LAK with a full core hole on r²SCAN geometries gives an O atom (neighbours Zn at 1.91 Å (which has 4 O), Zn at 1.96 Å (4 O), Zn at 2.01 Å (4 O), Zn at 2.24 Å (4 O)) in amorphous In-Zn oxide (In:Zn = 1:5) (defect-free, quenched sample 4, 1 eV broadening, energy scale calibrated to ZnO's measured peak) (remark: such values missed their lab check; a learned potential made the glass) an O K-edge onset energy (σ = 0.25 Mb) of 531.57 eV, an intensity-weighted mean energy of the O K-edge absorption (528–548 eV) of 538.36 eV, an O K-edge XAS peak position (1st of 3 peaks) of 534.9 eV, an O K-edge absorption peak energy (2nd of 3 peaks) of 543.5 eV and an E_peak (O K-edge absorption, peak 3 of 3) of 547.2 eV. r²SCAN with half a core hole predicts that an O atom (neighbours Ga at 1.88 Å (which has 5 O), Zn at 2.08 Å (4 O), Zn at 2.10 Å (5 O), In at 2.15 Å (5 O)) in amorphous oxide with a metal composition of In:Ga:Zn = 2:1:1 (pristine, quenched model 7, 1 eV broadening, energies calibrated against the measured ZnO peak) (remark: such values missed their lab check; a learned potential made the glass) has an O K-edge onset energy (σ = 0.25 Mb) of 531.84 eV, an intensity-weighted mean energy of the O K-edge absorption (528–548 eV) of 539.09 eV, an O K-edge XAS peak position (1st of 3 peaks) of 534.7 eV, an O K-edge absorption peak energy (2nd of 3 peaks) of 538.7 eV and an E_peak (O K-edge absorption, peak 3 of 3) of 542.8 eV. LAK with a full core hole on r²SCAN geometries gives an O atom (neighbours Ga at 1.82 Å (which has 4 O), Ga at 1.88 Å (4 O), In at 2.11 Å (5 O)) in amorphous oxide with a metal composition of In:Ga:Zn = 1:3:2 (pristine, quenched model 6, 1 eV broadening, energies calibrated against the measured ZnO peak) (remark: such values missed their lab check; a learned potential made the glass) an O K-edge onset energy (σ = 0.25 Mb) of 532.31 eV, an intensity-weighted mean energy of the O K-edge absorption (528–548 eV) of 538.84 eV, an O K-edge XAS peak position (1st of 4 peaks) of 534.3 eV, an O K-edge absorption peak energy (2nd of 4 peaks) of 537.7 eV, an E_peak (O K-edge absorption, peak 3 of 4) of 540.7 eV and an energy of the 4th of 4 peaks in the oxygen K-edge X-ray absorption spectrum of 546.5 eV. LAK with a full core hole on r²SCAN geometries predicts that an O atom (neighbours Ga at 1.88 Å (which has 5 O), Ga at 1.91 Å (5 O), In at 2.20 Å (6 O), In at 2.46 Å (6 O)) in amorphous In-Ga oxide (In:Ga = 2:1) (defect-free, quenched sample 7, 1 eV broadening, energy scale calibrated to ZnO's measured peak) (remark: such values missed their lab check; a learned potential made the glass) has an O K-edge onset energy (σ = 0.25 Mb) of 532.43 eV, an intensity-weighted mean energy of the O K-edge absorption (528–548 eV) of 538.95 eV, an O K-edge XAS peak position (1st of 3 peaks) of 534.2 eV, an O K-edge absorption peak energy (2nd of 3 peaks) of 538.7 eV and an E_peak (O K-edge absorption, peak 3 of 3) of 542.2 eV. r²SCAN with a full core hole predicts that an O atom (neighbours Ga at 1.82 Å (which has 4 O), Ga at 1.88 Å (4 O), Zn at 1.99 Å (4 O)) in amorphous Ga-Zn oxide (Ga:Zn = 5:1) (defect-free, quenched sample 3, 1 eV broadening, energy scale calibrated to ZnO's measured peak) (remark: such values missed their lab check; a learned potential made the glass) has an O K-edge onset energy (σ = 0.25 Mb) of 532.80 eV, an intensity-weighted mean energy of the O K-edge absorption (528–548 eV) of 538.75 eV, an O K-edge XAS peak position (1st of 4 peaks) of 534.6 eV, an O K-edge absorption peak energy (2nd of 4 peaks) of 537.3 eV, an E_peak (O K-edge absorption, peak 3 of 4) of 543.6 eV and an energy of the 4th of 4 peaks in the oxygen K-edge X-ray absorption spectrum of 546.2 eV. LAK with a full core hole on r²SCAN geometries predicts that the mean spectrum of 8 random O atoms in amorphous InGaO_x (In/Ga = 1/2) (pristine, quenched model 2, 1 eV broadening, energies calibrated against the measured ZnO peak) (remark: such values missed their lab check; a learned potential made the glass) has an O K-edge onset energy (σ = 0.25 Mb) of 531.93 eV, an intensity-weighted mean energy of the O K-edge absorption (528–548 eV) of 538.75 eV and an energy position E_max of the only O K-edge XAS maximum of 534.7 eV. LAK with a full core hole on r²SCAN geometries predicts that an O atom (neighbours Ga at 1.85 Å (which has 4 O), Ga at 1.88 Å (4 O), Zn at 1.96 Å (5 O), In at 2.52 Å (6 O)) in amorphous oxide with a metal composition of In:Ga:Zn = 3:2:1 (pristine, quenched model 3, 1 eV broadening, energies calibrated against the measured ZnO peak) (remark: such values missed their lab check; a learned potential made the glass) has an O K-edge onset energy (σ = 0.25 Mb) of 532.55 eV, an intensity-weighted mean energy of the O K-edge absorption (528–548 eV) of 538.84 eV, an O K-edge XAS peak position (1st of 3 peaks) of 535.8 eV, an O K-edge absorption peak energy (2nd of 3 peaks) of 538.6 eV and an E_peak (O K-edge absorption, peak 3 of 3) of 540.2 eV. LAK with a full core hole on r²SCAN geometries predicts that an O atom (neighbours Ga at 1.93 Å (which has 4 O), Zn at 1.97 Å (4 O), In at 2.24 Å (5 O), In at 2.25 Å (4 O); 2.79 Å from the defect) at an O vacancy (charge 0; the missing O was bonded to 1 In and 2 Ga; nearest metals In at 1.1 Å, Ga at 1.5 Å, Ga at 3.2 Å, Ga at 3.3 Å and Ga at 3.4 Å) in amorphous oxide with a metal composition of In:Ga:Zn = 1:4:1 (spectrum broadened by 1 eV, photon energies calibrated using the experimental ZnO peak) (remark: such values missed their lab check; a learned potential made the glass; includes a lasting rearrangement of the glass) has an O K-edge onset energy (σ = 0.25 Mb) of 531.79 eV, an intensity-weighted mean energy of the O K-edge absorption (528–548 eV) of 538.53 eV, an O K-edge XAS peak position (1st of 4 peaks) of 533.0 eV, an O K-edge absorption peak energy (2nd of 4 peaks) of 534.4 eV, an E_peak (O K-edge absorption, peak 3 of 4) of 538.1 eV and an energy of the 4th of 4 peaks in the oxygen K-edge X-ray absorption spectrum of 541.5 eV. r²SCAN with a full core hole gives an O atom (of a hydroxyl; neighbours Ga at 1.89 Å (which has 4 O), Ga at 2.14 Å (5 O); H at 0.979 Å; 0.98 Å from the defect) at interstitial H (charge +1; as a hydroxyl; nearest metals Ga at 2.3 Å, Ga at 2.6 Å, Ga at 2.7 Å, Ga at 3.1 Å and Ga at 3.3 Å) in amorphous GaZnO_x (Ga/Zn = 2/1) (spectrum broadened by 1 eV, photon energies calibrated using the experimental ZnO peak) (remark: such values missed their lab check; a learned potential made the glass; includes a lasting rearrangement of the glass) an O K-edge onset energy (σ = 0.25 Mb) of 533.68 eV, an intensity-weighted mean energy of the O K-edge absorption (528–548 eV) of 539.33 eV and an energy position E_max of the only O K-edge XAS maximum of 536.1 eV.